formula, symmetry, theory, result
rhombohedral CdBe3SeTe3, R3m, SevenNet-l3i5 (machine-learned potential), lowest zone-centre optic mode frequency (negative when imaginary) 25.98 1/cm
orthorhombic Si2CN4, Aea2, MS0, calculated E_gap 5.08 eV